Simulation summary

compound; symmetry; system; functional; result; measured
SrMg2Sb2; I4/mmm; keeping the SrMg2Bi2 lattice; r²SCAN; calculated bandgap 0.8 eV; -
La4Rh4PbSi3; I4mm; keeping the Y4Rh4PbSi3 lattice; LDA; N(E) within ~0.4 eV of EF 0.841 states/eV per atom; -
orthorhombic Ga2Se3; -; -; r²SCAN; calculated minimum direct band gap 1.197 eV; Ga2Se3 (α, sphalerite, F-43m): smallest direct gap 2.1 eV
Li3PTeSe3; Cm; +1.5% equibiaxial strain in (100), other strain components zero; HSE06; calculated minimum direct band gap 2.586 eV; -
Al6AsN5; P31m; -; r²SCAN; E_form -1.3 eV per atom; -
NaSrCdBi; F-43m; -; vdW-DF2; V/N 34 A^3/atom; -
MgSc2Se; R-3m; -; PBEsol; E_form -0.8 eV per atom; -
BaMgSO; Cmcm; -; EV93; CBM effective mass 0.53 m_0; -